Computed values

Cu2 P1 S4 (space group I-42m, no. 121) by r²SCAN → lattice parameter a 5.478 Å, unit-cell parameter c 9.047 Å, density 3.503 g/cm³, average distance from each atom to its closest neighbor 2.120 Å, smallest interatomic separation 2.059 Å
NbMoSe4 (space group C2/m), sheet, 1 layer by HSE06+D3(BJ) → vacuum work function 5.7 eV
B3 Ca4 O10 Sm1 (space group Cm, no. 8) by GGA-PBEsol → largest atomic spin magnetic moment 4.902 μ_B
Ga1 Hf1 Mg1 Rh1 (space group F-43m, no. 216) by PET-OMat-S (machine-learned potential) → mean atomic volume 17 Å3/atom
Al1 Cr8 Zr3 (space group P3m1, no. 156), neutral Cr vacancy (site 2 of 4), 36-atom simulation cell by DFT-LDA → electronic DOS in a window of about ±0.4 eV centered on the Fermi energy 1.062 states/eV per atom
Ga1 Rh3 (space group Pmmn, no. 59), (100) face, film 4.4 angstroms in thickness by r2SCAN+SOC → theoretical bandgap energy 0.0 eV
Sc3IrRh2Sn3 (space group P-62m), (10-10) surface, 19.2 Å film by HSE (remark: doubtful: it includes the strain energy of another functional's geometry) → specific surface energy 1.5 J m-2
Hf1 O8 Sn3 (space group Cm, no. 8), neutral O vacancy (site 6 of 8), 36-atom simulation cell by DD-r2SCANH → theoretical largest spacing between adjacent energy levels near the Fermi level 3.697 eV, theoretical energy gap between occupied and unoccupied states 3.697 eV
TlCO2H, (001) film, about 9 Å thick by HISS → theoretical bandgap energy 4.5 eV
Ca1 Fe1 N1 P1 (space group P4/nmm, no. 129) by vdW-DF-cx → electronic DOS in a window of about ±0.2 eV centered on the Fermi energy 0.323 states/eV per atom
Ag2 Al1 Cu4 (space group R3m, no. 160), Ni substitutional on Cu (site 3 of 4), Ni doping level: 6.25% by DFT-LDA → electronic DOS in a window of about ±0.4 eV centered on the Fermi energy 0.310 states/eV per atom
ordered InAs<sub>0.5</sub>Sb<sub>0.5</sub> (space group P4/nmm, no. 129), (100) face, film 5.7 angstroms in thickness by mBEEF (remark: doubtful: it includes the strain energy of another functional's geometry) → specific surface energy 0.2 J m-2
As2 B1 Ga2 Sb1 (space group Imm2, no. 44), (100) face, film 7.8 angstroms in thickness by HSEsol+SOC → theoretical minimum direct band gap 1.140 eV
Ga2 Ge1 Te1 (space group I-42d, no. 122), (110) face, film 8.4 angstroms in thickness by HSE → theoretical minimum direct band gap 1.546 eV
Ca3Al4Sn2 (space group P31m), neutral Ca-on-Sn antisite, 54-atom cell by r²SCAN → mean outward NN displacement Δr around the defect 0.144 Å, maximum atomic displacement in the host lattice 0.185 Å
Li1 Ni2 P2 (space group I4/mmm, no. 139), Cd substitutional on Li, substituted fraction x = 1/5 by WC (remark: doubtful: it includes the strain energy of another functional's geometry) → ΔE<sub>sub</sub> 1.6 eV
Bi1 H1 O6 Se2, neutral Se vacancy (site 1 of 2) in a sheet, 30-atom simulation cell by MS1 (remark: doubtful) → conduction band minimum below the vacuum level 3.9 eV
Fe1 Li1 O6 Sn2 (space group C2/c, no. 15) by TASK (remark: not the ground state) → largest atomic spin magnetic moment 4.210 μ_B
Co1 Ir1 Zr2 (space group P4/mmm, no. 123), Ti substitutional on Zr, substituted fraction x = 1/16 by r²SCAN (remark: not the ground state) → ΔE<sub>sub</sub> 0.2 eV
Ge1 La5 Sn2 (space group Pbam, no. 55), (010) face, film 12.7 angstroms in thickness by r²SCAN → electronic DOS in a window of about ±0.2 eV centered on the Fermi energy 0.858 states/eV per atom
Al3 Co2 Cu1 (space group P4/mmm, no. 123), (110) face, film 6.0 angstroms in thickness by GGA-PBEsol → vacuum work function 4.8 eV
Mg6InAl (space group P4/mmm), Sn substituting for Mg (next to 4 In and 8 Mg), 1 in 24 by r²SCAN → ΔE<sub>sub</sub> 0.1 eV
TaNb7C4 (space group Cm), close pair by r²SCAN → lattice parameter a 9.942 Å, unit-cell parameter b 6.183 Å, unit-cell parameter c 10.96 Å, d<sub>min</sub>(Ta–Ta) 2.989 Å
C1 Ga1 Ti3 (space group C2/m, no. 12), Mg substitutional on Ti (next to 1 C), substituted fraction x = 1/18 by r²SCAN → electronic DOS in a window of about ±0.4 eV centered on the Fermi energy 0.663 states/eV per atom